Simulation summary

Task: estimate the rev-vdW-DF2//r2SCAN+rVV10 result for the reaction SiH3Cl(g) → SiH2Cl* + H* (dissociative adsorption) at two top atoms that surface each other across a trough (bare Si and bare Si) on Si(110) surface with its remaining dangling bonds terminated by H (surface cell area 1.25 nm²) (remark: not checked against measurements).
Answer: adsorption energy before reaction (negative if bound) -0.25 eV and overall reaction energy, from the separated reactants to the product -2.41 eV